Computed values

| Compound | Case | Functional | Work function φ [eV] |
|---|---|---|---|
| purple gold (AuAl2) | (110) face | PBEsol | 4.61 |